Compound; Symmetry; System; Functional; Result
(111)-oriented tetragonal Cu2NiZn surface; P4/mmm; -; the study of adsorption in BEEF-vdW (on RPBE's structures); "BEEF-vdW uncertainty in the adsorption energy of OH 0.23 eV; BEEF-vdW ensemble spread of the Cl* binding energy 0.12 eV; BEEF-vdW ensemble uncertainty in the adsorption energy difference between Cl and OH 0.18 eV"
(001)-oriented tetragonal Cu2HNi surface; P4/nmm; -; the study of adsorption in BEEF-vdW (on RPBE's structures); "BEEF-vdW uncertainty in the adsorption energy of OH 0.22 eV; BEEF-vdW ensemble spread of the Cl* binding energy 0.15 eV; BEEF-vdW ensemble uncertainty in the adsorption energy difference between Cl and OH 0.14 eV"
(013)-oriented orthorhombic Au5Nd2Zn5 surface; Pmmm; -; the study of adsorption in BEEF-vdW (on RPBE's structures); "BEEF-vdW uncertainty in the adsorption energy of OH 0.45 eV; BEEF-vdW ensemble spread of the Cl* binding energy 0.28 eV; BEEF-vdW ensemble uncertainty in the adsorption energy difference between Cl and OH 0.19 eV"
(20-1)-oriented monoclinic CuNi6Zr2 surface; C2/m; -; the study of adsorption in BEEF-vdW (on RPBE's structures); BEEF-vdW uncertainty in the adsorption energy of OH 0.28 eV
(111)-oriented cubic LiPd3 surface; Pm-3m; slab: large; the study of adsorption in BEEF-vdW (on RPBE's structures); BEEF-vdW uncertainty in the adsorption energy of OH 0.25 eV
DyCuIn; P-62m; (11-21) surface; the study of adsorption in BEEF-vdW (on RPBE's structures); "BEEF-vdW uncertainty in the adsorption energy of OH 0.26 eV; BEEF-vdW ensemble spread of the Cl* binding energy 0.17 eV; BEEF-vdW ensemble uncertainty in the adsorption energy difference between Cl and OH 0.13 eV"
(210)-oriented tetragonal Au2HoZn9 surface; I4_1/amd; -; the study of adsorption in BEEF-vdW (on RPBE's structures); "BEEF-vdW uncertainty in the adsorption energy of OH 0.23 eV; BEEF-vdW ensemble spread of the Cl* binding energy 0.19 eV; BEEF-vdW ensemble uncertainty in the adsorption energy difference between Cl and OH 0.07 eV"
(0001)-oriented AlB2-type B2Zr surface; -; slab: large; the study of adsorption in BEEF-vdW (on RPBE's structures); BEEF-vdW uncertainty in the adsorption energy of OH 0.30 eV
(201)-oriented tetragonal Cu2InLu2 surface; P4/mbm; -; the study of adsorption in BEEF-vdW (on RPBE's structures); "BEEF-vdW uncertainty in the adsorption energy of OH 0.27 eV; BEEF-vdW ensemble spread of the Cl* binding energy 0.18 eV; BEEF-vdW ensemble uncertainty in the adsorption energy difference between Cl and OH 0.12 eV"
(010)-oriented orthorhombic CuFe2Pd6 surface; Fmmm; -; the study of adsorption in BEEF-vdW (on RPBE's structures); BEEF-vdW uncertainty in the adsorption energy of OH 0.24 eV
Mg6PdIn3; P21/m; (31-1) surface; the study of adsorption in BEEF-vdW (on RPBE's structures); "BEEF-vdW uncertainty in the adsorption energy of OH 0.38 eV; BEEF-vdW ensemble spread of the Cl* binding energy 0.29 eV; BEEF-vdW ensemble uncertainty in the adsorption energy difference between Cl and OH 0.14 eV"
LiHf2Re; Fm-3m; (110) surface, slab: large; the study of adsorption in BEEF-vdW (on RPBE's structures); BEEF-vdW uncertainty in the adsorption energy of OH 0.27 eV
(0001)-oriented hexagonal Cu3Nb4 surface; P6/mmm; -; the study of adsorption in BEEF-vdW (on RPBE's structures); "BEEF-vdW uncertainty in the adsorption energy of OH 0.26 eV; BEEF-vdW ensemble spread of the Cl* binding energy 0.18 eV; BEEF-vdW ensemble uncertainty in the adsorption energy difference between Cl and OH 0.15 eV"
(102)-oriented tetragonal As4CdGa2Sn surface; I-42m; -; the study of adsorption in BEEF-vdW (on RPBE's structures); "BEEF-vdW uncertainty in the adsorption energy of OH 0.20 eV; BEEF-vdW uncertainty in the adsorption energy of OOH 0.35 eV; BEEF-vdW ensemble uncertainty in the adsorption energy difference between OH and OOH 0.19 eV"